Formula & Symmetry & Method & Result \\
\hline
Sr$_{2}$Ag$_{3}$GaGe$_{4}$ & P$\bar{4}$m2 & r2SCAN & Sr-site V$_{zz}$ 2.49 ×10²¹ V/m²; asymmetry parameter of the electric field gradient at Sr 0.60; unsigned quadrupole coupling constant (QCC) of Sr 18.4 MHz; highest NQR transition frequency for Sr 2.97 MHz; Ga-site V$_{zz}$ -3.65 ×10²¹ V/m²; asymmetry parameter of the electric field gradient at Ga 0.00 \\
Ba$_{2}$NpSe$_{2}$S$_{2}$ & I4/mmm & r²SCAN+rVV10 & Ba-site V$_{zz}$ -4.48 ×10²¹ V/m²; asymmetry parameter of the electric field gradient at Ba 0.00; unsigned quadrupole coupling constant (QCC) of Ba 25.6 MHz; highest NQR transition frequency for Ba 12.8 MHz; Se-site V$_{zz}$ -5.06 ×10²¹ V/m²; asymmetry parameter of the electric field gradient at Se 0.01 \\
TiNbSn & P6$_{3}$/mmc & r2SCAN & Ti-site V$_{zz}$ 2.66 ×10²¹ V/m²; asymmetry parameter of the electric field gradient at Ti 0.00; unsigned quadrupole coupling constant (QCC) of Ti 15.9 MHz; highest NQR transition frequency for Ti 3.41 MHz; Nb-site V$_{zz}$ -4.83 ×10²¹ V/m²; asymmetry parameter of the electric field gradient at Nb 0.00 \\
K$_{3}$TmV$_{2}$O$_{8}$ & P$\bar{3}$m1 & r2SCAN & V-site V$_{zz}$ -2.75 ×10²¹ V/m²; asymmetry parameter of the electric field gradient at V 0.00; unsigned quadrupole coupling constant (QCC) of V 3.46 MHz; highest NQR transition frequency for V 0.740 MHz \\
CaMo$_{6}$Te$_{6}$ & P$\bar{6}$ & r²SCAN+rVV10 & Ca-site V$_{zz}$ -0.33 ×10²¹ V/m²; asymmetry parameter of the electric field gradient at Ca 0.00; unsigned quadrupole coupling constant (QCC) of Ca 0.330 MHz; highest NQR transition frequency for Ca 0.071 MHz \\
Hf$_{2}$CTe & P6$_{3}$/mmc & r2SCAN & Te-site V$_{zz}$ 14.0 ×10²¹ V/m²; asymmetry parameter of the electric field gradient at Te 0.00 \\
AcRh2Al5 & Immm & r2SCAN & Ac-site V$_{zz}$ 30.5 ×10²¹ V/m²; asymmetry parameter of the electric field gradient at Ac 0.36; Rh-site V$_{zz}$ -1.42 ×10²¹ V/m²; asymmetry parameter of the electric field gradient at Rh 0.18 \\
RbReCl$_{6}$ & R$\bar{3}$ & r²SCAN+rVV10 & Rb-site V$_{zz}$ -1.12 ×10²¹ V/m²; asymmetry parameter of the electric field gradient at Rb 0.00; unsigned quadrupole coupling constant (QCC) of Rb 3.60 MHz; highest NQR transition frequency for Rb 1.80 MHz; Re-site V$_{zz}$ -11.1 ×10²¹ V/m²; asymmetry parameter of the electric field gradient at Re 0.00 \\
CdBeS2 & P-4m2 & r2SCAN & S-site V$_{zz}$ -3.52 ×10²¹ V/m²; asymmetry parameter of the electric field gradient at S 0.31; unsigned quadrupole coupling constant (QCC) of S 5.90 MHz; highest NQR transition frequency for S 3.00 MHz \\
Mg$_{16}$TaAl$_{12}$ & I$\bar{4}$3m & r2SCAN & Ta-site V$_{zz}$ 0.00 ×10²¹ V/m²; Al-site V$_{zz}$ -0.54 ×10²¹ V/m²; asymmetry parameter of the electric field gradient at Al 0.78; unsigned quadrupole coupling constant (QCC) of Al 1.92 MHz; highest NQR transition frequency for Al 0.526 MHz \\
MgPd$_{2}$ZnAl$_{2}$ & P$\bar{3}$m1 & r2SCAN & Al-site V$_{zz}$ -0.07 ×10²¹ V/m²; asymmetry parameter of the electric field gradient at Al 0.00; unsigned quadrupole coupling constant (QCC) of Al 0.233 MHz; highest NQR transition frequency for Al 0.070 MHz \\
BaNi4As2 & Cmmm & r2SCAN & Ba-site V$_{zz}$ -10.6 ×10²¹ V/m²; asymmetry parameter of the electric field gradient at Ba 0.04; unsigned quadrupole coupling constant (QCC) of Ba 60.7 MHz; highest NQR transition frequency for Ba 30.4 MHz; As-site V$_{zz}$ -0.15 ×10²¹ V/m²; asymmetry parameter of the electric field gradient at As 0.80 \\
Li$_{5}$NbO$_{5}$ & C2/m & r2SCAN & Nb-site V$_{zz}$ 7.99 ×10²¹ V/m²; asymmetry parameter of the electric field gradient at Nb 0.26; unsigned quadrupole coupling constant (QCC) of Nb 61.8 MHz; highest NQR transition frequency for Nb 10.2 MHz \\
Li$_{2}$S & Pnma & r2SCAN & S-site V$_{zz}$ 0.43 ×10²¹ V/m²; asymmetry parameter of the electric field gradient at S 0.47; unsigned quadrupole coupling constant (QCC) of S 0.726 MHz; highest NQR transition frequency for S 0.376 MHz \\
LiAgCu$_{2}$O$_{2}$ & Ibam & r2SCAN & Cu-site V$_{zz}$ -7.73 ×10²¹ V/m²; asymmetry parameter of the electric field gradient at Cu 0.35; unsigned quadrupole coupling constant (QCC) of Cu 41.1 MHz; highest NQR transition frequency for Cu 21.0 MHz; O-site V$_{zz}$ -0.92 ×10²¹ V/m²; asymmetry parameter of the electric field gradient at O 0.44 \\
VPdPt$_{2}$ & P4/mmm & r2SCAN & V-site V$_{zz}$ -0.66 ×10²¹ V/m²; asymmetry parameter of the electric field gradient at V 0.00; unsigned quadrupole coupling constant (QCC) of V 0.829 MHz; highest NQR transition frequency for V 0.178 MHz; Pd-site V$_{zz}$ -3.44 ×10²¹ V/m²; asymmetry parameter of the electric field gradient at Pd 0.00 \\
SrCaAg$_{2}$I$_{6}$ & R$\bar{3}$ & r²SCAN+rVV10 & Ca-site V$_{zz}$ 0.107 ×10²¹ V/m²; asymmetry parameter of the electric field gradient at Ca 0.00; unsigned quadrupole coupling constant (QCC) of Ca 0.106 MHz; highest NQR transition frequency for Ca 0.023 MHz; I-site V$_{zz}$ -21.6 ×10²¹ V/m²; asymmetry parameter of the electric field gradient at I 0.78 \\
V$_{6}$C$_{2}$N & P$\bar{3}$1m & r2SCAN & V-site V$_{zz}$ 3.94 ×10²¹ V/m²; asymmetry parameter of the electric field gradient at V 0.81; unsigned quadrupole coupling constant (QCC) of V 4.96 MHz; highest NQR transition frequency for V 0.988 MHz; C-site V$_{zz}$ 0.07 ×10²¹ V/m²; asymmetry parameter of the electric field gradient at C 0.00 \\
Sc3MgIn & Cmcm & r2SCAN & Mg-site V$_{zz}$ -0.56 ×10²¹ V/m²; asymmetry parameter of the electric field gradient at Mg 0.03; unsigned quadrupole coupling constant (QCC) of Mg 2.69 MHz; highest NQR transition frequency for Mg 0.808 MHz; In-site V$_{zz}$ 0.95 ×10²¹ V/m²; asymmetry parameter of the electric field gradient at In 0.14 \\
Cs2CaZnBi2 & Ibam & r²SCAN+rVV10 & Cs-site V$_{zz}$ -4.60 ×10²¹ V/m²; asymmetry parameter of the electric field gradient at Cs 0.39; unsigned quadrupole coupling constant (QCC) of Cs 0.382 MHz; highest NQR transition frequency for Cs 0.080 MHz; Ca-site V$_{zz}$ 2.57 ×10²¹ V/m²; asymmetry parameter of the electric field gradient at Ca 0.35 \\
Na$_{4}$MgGe$_{2}$Se$_{6}$ & C2 & r2SCAN & Mg-site V$_{zz}$ 0.20 ×10²¹ V/m²; asymmetry parameter of the electric field gradient at Mg 0.93; unsigned quadrupole coupling constant (QCC) of Mg 0.983 MHz; highest NQR transition frequency for Mg 0.263 MHz; Ge-site V$_{zz}$ -5.68 ×10²¹ V/m²; asymmetry parameter of the electric field gradient at Ge 0.05 \\
Na$_{4}$Ca$_{2}$SiAs$_{4}$ & Cc & r²SCAN+rVV10 & Si-site V$_{zz}$ -0.92 ×10²¹ V/m²; asymmetry parameter of the electric field gradient at Si 0.77 \\
C6H6Cl2CuN4 & P-1 & r²SCAN+rVV10 & Cu-site V$_{zz}$ -10.7 ×10²¹ V/m²; asymmetry parameter of the electric field gradient at Cu 0.18; unsigned quadrupole coupling constant (QCC) of Cu 57.0 MHz; highest NQR transition frequency for Cu 28.6 MHz \\
Sr$_{2}$YFeO$_{5}$ & Cmc2$_{1}$ & r²SCAN+U & Y-site V$_{zz}$ -8.80 ×10²¹ V/m²; asymmetry parameter of the electric field gradient at Y 0.57; Fe-site V$_{zz}$ 3.23 ×10²¹ V/m²; asymmetry parameter of the electric field gradient at Fe 0.00 \\
Ag$_{3}$Zn$_{2}$Ga$_{2}$ & C2/m & r2SCAN & Zn-site V$_{zz}$ -2.57 ×10²¹ V/m²; asymmetry parameter of the electric field gradient at Zn 0.57; unsigned quadrupole coupling constant (QCC) of Zn 7.57 MHz; highest NQR transition frequency for Zn 2.15 MHz; Ga-site V$_{zz}$ -5.53 ×10²¹ V/m²; asymmetry parameter of the electric field gradient at Ga 0.64 \\
Y2Ga6Al & P-3m1 & r2SCAN & Al-site V$_{zz}$ -1.24 ×10²¹ V/m²; asymmetry parameter of the electric field gradient at Al 0.00; unsigned quadrupole coupling constant (QCC) of Al 4.38 MHz; highest NQR transition frequency for Al 1.31 MHz \\
CsGa$_{2}$Bi$_{2}$ & I4/mmm & r²SCAN+rVV10 & Cs-site V$_{zz}$ -1.96 ×10²¹ V/m²; asymmetry parameter of the electric field gradient at Cs 0.00; unsigned quadrupole coupling constant (QCC) of Cs 0.162 MHz; highest NQR transition frequency for Cs 0.035 MHz; Ga-site V$_{zz}$ -2.07 ×10²¹ V/m²; asymmetry parameter of the electric field gradient at Ga 0.00 \\
Sr3LaRh8 & R3m & r2SCAN & La-site V$_{zz}$ 0.83 ×10²¹ V/m²; asymmetry parameter of the electric field gradient at La 0.00; unsigned quadrupole coupling constant (QCC) of La 4.13 MHz; highest NQR transition frequency for La 0.884 MHz \\
NiCu$_{3}$Ga$_{2}$ & C2/m & r2SCAN & Ni-site V$_{zz}$ 2.34 ×10²¹ V/m²; asymmetry parameter of the electric field gradient at Ni 0.66; unsigned quadrupole coupling constant (QCC) of Ni 9.15 MHz; highest NQR transition frequency for Ni 4.90 MHz \\
Y8Ni2Pd & C2/m & r2SCAN & Ni-site V$_{zz}$ -3.79 ×10²¹ V/m²; asymmetry parameter of the electric field gradient at Ni 0.91; unsigned quadrupole coupling constant (QCC) of Ni 14.8 MHz; highest NQR transition frequency for Ni 8.38 MHz; Pd-site V$_{zz}$ -2.06 ×10²¹ V/m²; asymmetry parameter of the electric field gradient at Pd 0.76 \\
LaPd$_{4}$In$_{6}$ & I$\bar{4}$2m & r2SCAN & La-site V$_{zz}$ 11.6 ×10²¹ V/m²; asymmetry parameter of the electric field gradient at La 0.00; unsigned quadrupole coupling constant (QCC) of La 57.6 MHz; highest NQR transition frequency for La 12.3 MHz; Pd-site V$_{zz}$ -4.09 ×10²¹ V/m²; asymmetry parameter of the electric field gradient at Pd 0.63 \\
TlInGeF6 & P3m1 & r2SCAN & Ge-site V$_{zz}$ 0.92 ×10²¹ V/m²; asymmetry parameter of the electric field gradient at Ge 0.00; unsigned quadrupole coupling constant (QCC) of Ge 4.38 MHz; highest NQR transition frequency for Ge 0.730 MHz \\